Computed values

According to r²SCAN, the Hf_In defect in AlInMgTe4 (I-4) (1/5 substitution) has a total magnetic moment per cell of 0.996 Bohr magnetons and a maximum spin magnetic moment on a single atom of 0.578 Bohr magnetons. According to PBEsol, the V_Mn (q = 0) defect in MnTiO4 (P2_1/c) (supercell size: 36 atoms) (remark: doubtful: the moment doesn't fit the electron count, so bands are partly filled on this k-mesh) has a total magnetic moment per cell of 0.707 Bohr magnetons and a maximum spin magnetic moment on a single atom of 2.158 Bohr magnetons. At the HSE06 level, a neutral K vacancy in RbKNaSb (F-43m) (32-atom cell) (remark: doubtful) shows a total magnetic moment per cell of 1 Bohr magnetons. According to rVV10, the Hf_In defect in InAgSiSe4 (I-4) (1/5 substitution) has a total magnetic moment per cell of 0.925 Bohr magnetons and a maximum spin magnetic moment on a single atom of 0.400 Bohr magnetons. At the BEEF-vdW level, the La_i (q = 0) defect in CuLa3O6 (Cmc2_1) (supercell size: 40 atoms) shows a total magnetic moment per cell of 5 Bohr magnetons and a maximum spin magnetic moment on a single atom of 0.764 Bohr magnetons. According to r²SCAN, the F_O defect (4-fold site) in PtCuCaO4 (Imma) (1/16 substitution) has a total magnetic moment per cell of 3 Bohr magnetons and a maximum spin magnetic moment on a single atom of 0.564 Bohr magnetons. At the HSEsol level, the Ta_Hf defect (site 1 of 2) in VZrHf2Se8 (P2/m) (1/4 substitution) shows a total magnetic moment per cell of 3.041 Bohr magnetons and a maximum spin magnetic moment on a single atom of 1.805 Bohr magnetons. At the rev-vdW-DF2+U level, the O_i (q = 0) defect in HFeO2 (P1) (supercell size: 32 atoms) shows a total magnetic moment per cell of 0.000 Bohr magnetons and a maximum spin magnetic moment on a single atom of 4.227 Bohr magnetons.